[LAK on r2SCAN geometries] non-crystalline InGaZnO4 formed by cooling at 270 kelvin per picosecond, Ga atom (bonded to 4 O; 3.28 Å from the defect) at interstitial H (charge -1; as a hydroxyl; nearest metals Ga at 2.4 Å, In at 2.6 Å, In at 2.6 Å, Zn at 3.0 Å and Ga at 3.2 Å) (remark: such values missed their lab check; a learned potential made the glass; it may ionize in a larger cell; metals trap two of the electrons, and in HSE06 such forms are almost never as stable as charge +1; includes a lasting rearrangement of the glass): quadrupole coupling C_Q of ⁷¹Ga = 28.4 MHz